RbLiFe2I8 in P-3 by r2SCAN+U+rVV10 shifted to the HSE06 gap -> refractive index at long wavelengths 2.17, electronic permittivity 4.70, refractive index at 589 nm 2.52, birefringence at long wavelengths 0.017, birefringence at 589 nm 0.028, onset of direct absorption at 1 per μm 2.32 eV
LaNiB3O7 in No. 67 by r2SCAN+U -> electrons per atom (filled shells, B 2p) 1.0, band centre from the valence band top (filled shells, B 2p) -6.21 eV, electrons per atom (filled shells, O 2p) 4.9, band centre from the valence band top (filled shells, O 2p) -3.91 eV
NaPbBrF2 in No. 99 by r²SCAN -> gap slope with pressure 34.5 meV/GPa, calculated gap slope with log volume -1.10 eV, calculated least direct gap slope with log volume -3.19 eV, hydrostatic bulk modulus 31.8 GPa
Hf3NbFe4 in No. 123 by r²SCAN -> shear modulus 74.2 GPa, Young's modulus 193 GPa, Poisson ratio 0.30, density 11.6 g/cm³, hydrostatic bulk modulus 163 GPa, universal anisotropy index 0.48
Au2Al2Se3S in No. 5 by r²SCAN -> calculated least direct gap 2.56 eV, calculated band gap with spin-orbit coupling 2.14 eV
Ag3MgF7 in No. 12 by r²SCAN -> electrons per atom (filled shells, Ag 4d) 9.5, band centre from the valence band top (filled shells, Ag 4d) -2.06 eV, electrons per atom (filled shells, F 2p) 5.7, band centre from the valence band top (filled shells, F 2p) -3.71 eV
MgAg4Zn8 in Pmm2 by r²SCAN -> interband ε2 (0.5 eV) 119, interband ε2 (0.75 eV) 66, interband ε2 (1 eV) 40, interband ε2 (1.25 eV) 20, interband ε2 (1.5 eV) 15, interband ε2 (2 eV) 13
NaCu2HfCl8 in No. 2 by HSE06 -> calculated least direct gap 1.02 eV, calculated band gap with spin-orbit coupling 1.02 eV